Relaxed structures from a DFT study of these cases:
- Pd in place of one Mo atom in the top plane of the Mo(100) surface
- Pd in place of one Mo atom 1.4 Å below the Mo(100) surface
- Pd in place of one Mo atom 3.0 Å below the Mo(100) surface
- Pd in place of one Mo atom 4.6 Å below the Mo(100) surface

They can include metastable forms, forms that only their symmetry keeps from distorting, and reference structures, such as a clean host or a free molecule. Many lattices were held, and may come from another functional. Learned potentials proposed many of the starting structures, and made any amorphous part.

A slab (55 Mo and 1 Pd atoms), relaxed in rev-vdW-DF2 with the first 16 atoms held:
56
Lattice="8.9059 0 0 0 8.9059 0 0 0 22.9" pbc="T T F"
Mo 2.227 0 5.5
Mo 6.679 0 5.5
Mo 0 2.227 5.5
Mo 4.453 2.227 5.5
Mo 2.227 4.453 5.5
Mo 6.679 4.453 5.5
Mo 0 6.679 5.5
Mo 4.453 6.679 5.5
Mo 0 0 7.074
Mo 4.453 0 7.074
Mo 2.227 2.227 7.074
Mo 6.679 2.227 7.074
Mo 0 4.453 7.074
Mo 4.453 4.453 7.074
Mo 2.227 6.679 7.074
Mo 6.679 6.679 7.074
Mo 2.226 0 8.617
Mo 6.68 0 8.617
Mo 0 2.227 8.608
Mo 4.453 2.227 8.619
Mo 2.226 4.453 8.617
Mo 6.68 4.453 8.617
Mo 0 6.679 8.619
Mo 4.453 6.679 8.639
Mo 2.229 2.227 10.213
Mo 6.677 2.227 10.213
Mo 0 4.456 10.213
Mo 4.453 4.463 10.22
Mo 2.236 6.68 10.22
Mo 6.67 6.68 10.22
Mo 0 8.903 10.213
Mo 4.453 8.896 10.22
Mo 0 2.227 11.745
Mo 4.453 2.226 11.746
Mo 0 6.679 11.747
Mo 2.227 0 11.762
Mo 6.679 0 11.762
Mo 2.227 4.453 11.762
Mo 6.679 4.453 11.762
Mo 4.453 6.679 11.813
Mo 0 0.01 13.392
Mo 4.453 0.048 13.376
Mo 2.216 2.227 13.392
Mo 6.689 2.227 13.392
Mo 0 4.443 13.392
Mo 4.453 4.406 13.376
Mo 2.179 6.68 13.376
Mo 6.727 6.68 13.376
Mo 0 2.228 14.751
Mo 4.452 2.228 14.757
Mo 2.255 4.482 14.753
Mo 6.651 4.482 14.753
Mo 0 6.68 14.757
Pd 4.453 6.68 14.846
Mo 2.255 8.877 14.753
Mo 6.651 8.877 14.753

A slab (55 Mo and 1 Pd atoms), relaxed in rev-vdW-DF2 with the first 16 atoms held:
56
Lattice="8.9059 0 0 0 8.9059 0 0 0 22.9" pbc="T T F"
Mo 2.227 0 5.5
Mo 6.679 0 5.5
Mo 0 2.227 5.5
Mo 4.453 2.227 5.5
Mo 2.227 4.453 5.5
Mo 6.679 4.453 5.5
Mo 0 6.679 5.5
Mo 4.453 6.679 5.5
Mo 0 0 7.074
Mo 4.453 0 7.074
Mo 2.227 2.227 7.074
Mo 6.679 2.227 7.074
Mo 0 4.453 7.074
Mo 4.453 4.453 7.074
Mo 2.227 6.679 7.074
Mo 6.679 6.679 7.074
Mo 2.227 0.001 8.622
Mo 6.679 0 8.632
Mo 0.001 2.226 8.623
Mo 4.452 2.226 8.622
Mo 2.227 4.452 8.623
Mo 6.679 4.453 8.632
Mo 0.001 6.679 8.632
Mo 4.453 6.679 8.632
Mo 0.004 0.004 10.211
Mo 4.449 0.004 10.212
Mo 2.227 2.226 10.235
Mo 6.679 2.226 10.19
Mo 0.004 4.449 10.211
Mo 4.449 4.449 10.211
Mo 2.227 6.68 10.19
Mo 6.679 6.68 10.202
Mo 2.227 0.025 11.77
Mo 0.025 2.226 11.77
Mo 4.427 2.226 11.77
Mo 2.227 4.428 11.77
Mo 6.679 4.479 11.782
Mo 4.479 6.679 11.784
Mo 8.879 6.679 11.783
Mo 6.679 8.88 11.784
Mo 6.679 2.228 13.249
Mo 2.225 6.68 13.249
Mo 0.048 0.049 13.388
Mo 4.403 0.05 13.389
Mo 0.049 4.404 13.387
Mo 4.404 4.405 13.387
Mo 6.68 6.679 13.404
Pd 2.226 2.228 13.719
Mo 6.686 0.128 14.798
Mo 6.685 4.334 14.796
Mo 0.119 6.67 14.796
Mo 4.322 6.672 14.799
Mo 4.811 2.225 14.867
Mo 8.547 2.222 14.868
Mo 2.231 4.812 14.868
Mo 2.227 8.549 14.866

A slab (55 Mo and 1 Pd atoms), relaxed in rev-vdW-DF2 with the first 16 atoms held:
56
Lattice="8.9059 0 0 0 8.9059 0 0 0 22.9" pbc="T T F"
Mo 2.227 0 5.5
Mo 6.679 0 5.5
Mo 0 2.227 5.5
Mo 4.453 2.227 5.5
Mo 2.227 4.453 5.5
Mo 6.679 4.453 5.5
Mo 0 6.679 5.5
Mo 4.453 6.679 5.5
Mo 0 0 7.074
Mo 4.453 0 7.074
Mo 2.227 2.227 7.074
Mo 6.679 2.227 7.074
Mo 0 4.453 7.074
Mo 4.453 4.453 7.074
Mo 2.227 6.679 7.074
Mo 6.679 6.679 7.074
Mo 2.225 0 8.618
Mo 6.68 0 8.62
Mo 4.458 2.232 8.613
Mo 8.902 2.23 8.624
Mo 2.226 4.453 8.615
Mo 4.458 6.674 8.613
Mo 8.902 6.676 8.624
Mo 6.681 4.453 8.666
Mo 4.448 0 10.215
Mo 8.904 0 10.212
Mo 2.226 2.227 10.22
Mo 6.68 2.193 10.191
Mo 0.039 4.453 10.193
Mo 4.422 4.453 10.2
Mo 2.226 6.679 10.22
Mo 6.68 6.713 10.191
Mo 2.229 0 11.746
Mo 6.671 0 11.777
Mo 4.456 2.242 11.752
Mo 8.889 2.249 11.779
Mo 2.241 4.453 11.759
Pd 6.7 4.453 11.818
Mo 4.456 6.663 11.752
Mo 8.889 6.656 11.779
Mo 0.025 0 13.359
Mo 4.453 0 13.377
Mo 2.237 2.227 13.394
Mo 6.624 2.197 13.391
Mo 0.108 4.453 13.402
Mo 4.399 4.453 13.44
Mo 2.237 6.679 13.394
Mo 6.624 6.709 13.391
Mo 2.286 0.002 14.762
Mo 6.939 0 14.841
Mo 4.415 2.166 14.771
Mo 8.667 2.238 14.804
Mo 2.345 4.454 14.804
Mo 6.93 4.452 14.766
Mo 4.414 6.739 14.771
Mo 8.668 6.666 14.803

A slab (55 Mo and 1 Pd atoms), relaxed in rev-vdW-DF2 with the first 16 atoms held:
56
Lattice="8.9059 0 0 0 8.9059 0 0 0 22.9" pbc="T T F"
Mo 2.227 0 5.5
Mo 6.679 0 5.5
Mo 0 2.227 5.5
Mo 4.453 2.227 5.5
Mo 2.227 4.453 5.5
Mo 6.679 4.453 5.5
Mo 0 6.679 5.5
Mo 4.453 6.679 5.5
Mo 0 0 7.074
Mo 4.453 0 7.074
Mo 2.227 2.227 7.074
Mo 6.679 2.227 7.074
Mo 0 4.453 7.074
Mo 4.453 4.453 7.074
Mo 2.227 6.679 7.074
Mo 6.679 6.679 7.074
Mo 2.226 0 8.626
Mo 6.682 0 8.614
Mo 4.456 2.23 8.621
Mo 8.902 2.229 8.615
Mo 2.228 4.453 8.619
Mo 4.456 6.676 8.621
Mo 8.902 6.677 8.615
Mo 6.682 4.453 8.67
Mo 0.004 0 10.225
Mo 4.451 0 10.217
Mo 2.227 2.224 10.217
Mo 6.676 2.186 10.194
Mo 0.047 4.453 10.193
Mo 4.415 4.453 10.191
Mo 2.227 6.682 10.217
Mo 6.676 6.72 10.194
Mo 2.215 0 11.78
Mo 6.698 0 11.757
Mo 4.474 2.242 11.769
Mo 8.876 2.253 11.754
Mo 2.222 4.453 11.776
Pd 6.707 4.453 11.761
Mo 4.474 6.664 11.77
Mo 8.876 6.653 11.754
Mo 4.493 0 13.35
Mo 8.886 0 13.4
Mo 2.191 2.237 13.363
Mo 6.688 2.183 13.433
Mo 0.034 4.453 13.447
Mo 4.453 4.453 13.387
Mo 2.192 6.668 13.364
Mo 6.689 6.723 13.433
Mo 6.713 4.452 14.717
Mo 2.483 0.001 14.823
Mo 6.691 0 14.799
Mo 4.218 2.188 14.818
Mo 8.863 2.232 14.765
Mo 2.464 4.454 14.839
Mo 4.216 6.721 14.818
Mo 8.86 6.675 14.766

A slab (55 Mo and 1 Pd atoms), relaxed in rev-vdW-DF2 with the first 16 atoms held:
56
Lattice="8.9059 0 0 0 8.9059 0 0 0 22.9" pbc="T T F"
Mo 2.227 0 5.5
Mo 6.679 0 5.5
Mo 0 2.227 5.5
Mo 4.453 2.227 5.5
Mo 2.227 4.453 5.5
Mo 6.679 4.453 5.5
Mo 0 6.679 5.5
Mo 4.453 6.679 5.5
Mo 0 0 7.074
Mo 4.453 0 7.074
Mo 2.227 2.227 7.074
Mo 6.679 2.227 7.074
Mo 0 4.453 7.074
Mo 4.453 4.453 7.074
Mo 2.227 6.679 7.074
Mo 6.679 6.679 7.074
Mo 2.265 0 8.592
Mo 6.644 0 8.595
Mo 4.453 2.233 8.631
Mo 8.904 2.263 8.592
Mo 2.235 4.453 8.631
Mo 6.676 4.453 8.631
Mo 8.904 6.643 8.592
Mo 4.453 6.673 8.631
Pd 0.007 0 10.188
Mo 4.456 0 10.212
Mo 2.196 2.199 10.208
Mo 6.709 2.197 10.21
Mo 4.456 4.453 10.216
Mo 8.905 4.453 10.22
Mo 2.196 6.707 10.208
Mo 6.709 6.709 10.21
Mo 2.275 0 11.801
Mo 6.651 0 11.816
Mo 4.451 2.232 11.77
Mo 8.903 2.274 11.808
Mo 2.236 4.453 11.765
Mo 6.679 4.453 11.776
Mo 8.903 6.632 11.807
Mo 4.451 6.674 11.769
Mo 0.027 0 13.291
Mo 4.474 0 13.386
Mo 2.213 2.23 13.366
Mo 6.652 2.239 13.372
Mo 0.034 4.453 13.407
Mo 4.466 4.453 13.379
Mo 2.213 6.676 13.366
Mo 6.652 6.668 13.372
Mo 2.404 0.002 14.799
Mo 6.96 0.002 14.817
Mo 4.259 2.2 14.799
Mo 8.688 2.164 14.812
Mo 2.415 4.454 14.795
Mo 6.889 4.454 14.808
Mo 4.259 6.703 14.799
Mo 8.688 6.738 14.812
